Na2LiCoH6 (11-20) (P-3m1), 7.5 Å thick film
functional: PBEsol
calculated Eg: 1.26 eV

CaAg2S2 (10-11) (P-3m1), 9.5 Å thick film
functional: HSE06
surface energy per unit area: 0.33 J/m²